Simulation summary

Formula & Symmetry & Case & Theory & Surface formation energy [J m-2] \\
\hline
B2 HfRu & Pm-3m & (100) surface & r2SCAN+rVV10 & 3.06 \\
Bi3ScS6(10-11) & R-3, No. 148 & - & r2SCAN+rVV10 & 0.48 \\
Ir3Al4(0001) & R-3m, No. 166 & - & DFT-r2SCAN & 1.70 \\
Al5Si(110) & Cmmm, No. 65 & - & DFT-r2SCAN & 0.95 \\
ScAu2(211) & I4/mmm, No. 139 & - & r2SCAN+rVV10 & 1.79 \\
TaRhGa(0001) & P-62m, No. 189 & - & DFT-r2SCAN & 2.21 \\
Na7Al2Sb5(010) & P21/m, No. 11 & - & r2SCAN+rVV10 & 0.51 \\
Cu5Au4Al & P-1 & (10-2) surface & DFT-r2SCAN & 1.15 \\
Li2Au4In3 & C2/m & (310) surface & DFT-r2SCAN & 0.49 \\
Pb2TeS(10-17) & R-3m, No. 166 & - & r2SCAN+rVV10 & 0.44 \\
V2SiC(10-12) & P63/mmc, No. 194 & - & DFT-r2SCAN & 2.45 \\
CdGaSbSe(100) & Pca21, No. 29 & - & r2SCAN+rVV10 & 0.49 \\